Formula & Space group & Case & Functional & Nearest-neighbor Ge-Se distance (charge state +1) [angstrom] & Ge off-site displacement, q = +1 [angstrom] & Nearest-neighbor Ge-Se distance (charge state -1) [angstrom] & Ge off-site displacement, q = -1 [angstrom] \\
\hline
rhombohedral bismuth selenide & R-3m, no. 166 & Ge-on-Bi substitution & r2SCAN+rVV10 & 2.40 & 0.70 & 2.68 & 0.02 \\